[HISS] LiCl2 [P-1, No. 2], (100) surface, 14.0-Å-thick slab (remark: doubtful: it includes the strain energy of another functional's geometry): surface formation energy = 0.11 J/m^2
[PET-MAD-S 1.6 (machine-learned potential)] Y2CdGe2 [P4/mbm, No. 127], gallium on the germanium site (Ga(Ge)), 1 out of 12: energy of substitution = 0.23 eV
[r2SCAN] RuIr3 [P4/mmm, No. 123], neutral vacancy on the iridium sublattice (V(Ir)) (next to 12 Ir), 32 atoms/cell: electronic density of states near the Fermi level (within about 0.4 eV) = 0.897 states/eV per atom
[r2SCAN+D3(BJ)] CaAg2ZnF8 [C2/m], (010) surface, 6.9 Å film: VBM depth below vacuum = 7.95 eV